DFT results

| Compound | Method | Remark | Result |
|---|---|---|---|
| film of Sb(0001) on KHoS2(10-11) | r2SCAN+rVV10 with HSE06 band edges | this method failed a lab check: a barrier's change between two metals on one substrate; 4f levels left out | n-SBH 1.51 eV; p-SBH 1.67 eV |
| Fm-3m Fe3Al(110) on I-42d MgGeAs2(110) | r2SCAN+rVV10 with HSE06 band edges | this method failed a lab check: a barrier's change between two metals on one substrate | n-SBH 0.52 eV; p-SBH 1.00 eV |
| film of α-W(110) on InP(110) | r2SCAN+rVV10 with HSE06 band edges | this method failed a lab check: a barrier's change between two metals on one substrate | n-SBH 0.18 eV; p-SBH 1.20 eV |
| film of Cu(100) on Sr3Sn2O7(100) | r2SCAN+rVV10 with HSE06 band edges | this method failed a lab check: a barrier's change between two metals on one substrate | n-SBH 0.61 eV; p-SBH 3.52 eV |
| Fm-3m Ni(100) on P213 RuSi(100) | r2SCAN+rVV10 with HSE06 band edges | this method failed a lab check: a barrier's change between two metals on one substrate | n-SBH 0.43 eV; p-SBH 0.27 eV |
| film of VNi3(112) on hexagonal BN(0001) | r2SCAN+rVV10 with HSE06 band edges | this method failed a lab check: a barrier's change between two metals on one substrate | n-SBH 2.33 eV; p-SBH 3.19 eV |
| single-layer PdS2 in contact with Ni(111) | r2SCAN+rVV10 with HSE06 band edges | the sheet didn't stay whole; this method failed a lab check: a barrier's change between two contacts, against spectra | n-SBH 0.726 eV; p-SBH 1.511 eV |
| Pt2Ga3 on an AlGaN2(0001) substrate | r2SCAN with HSE06 band edges | this method failed its lab check | n-SBH 1.77 eV; p-SBH 2.42 eV |
| Yb3Si5 on an AlN(000-1) substrate | r2SCAN with HSE06 band edges | this method failed its lab check | n-SBH 2.54 eV; p-SBH 3.07 eV |
| YAg on a GaAs(001) substrate | r2SCAN with HSE06 band edges | this method failed its lab check | n-SBH 0.44 eV; p-SBH 0.79 eV |
| CuPd(110)–LiYF4(101) (scheelite structure) interface | r2SCAN+rVV10 with HSE06 band edges | - | n-SBH 4.46 eV |
| film of PdCoO2(0001) on V2O5(001) | r2SCAN+rVV10 with HSE06 band edges | this method failed a lab check: a barrier's change between two metals on one substrate | n-SBH 0.34 eV; p-SBH 2.50 eV |
| film of Rh(110) on SiC(110) [F-43m] | r2SCAN+rVV10 with HSE06 band edges | this method failed a lab check: a barrier's change between two metals on one substrate | n-SBH 0.94 eV; p-SBH 1.29 eV |
| HfPd3 on a 4H-SiC(000-1) substrate | r2SCAN with HSE06 band edges | this method failed its lab check | n-SBH 1.27 eV; p-SBH 1.87 eV |
| interface between a-P0.9B0.1O2.4 and Ge | r2SCAN with hybrid band edges | a learned potential made the glass; this method failed its lab check | conduction band offset (barrier for electrons) 4.708 eV; valence band offset (barrier for holes) 4.30 eV |
| film of CuAl(10-1) on Cs2S3(110) | r2SCAN+rVV10 with HSE06 band edges | this method failed a lab check: a barrier's change between two metals on one substrate | n-SBH 1.87 eV; p-SBH 0.54 eV |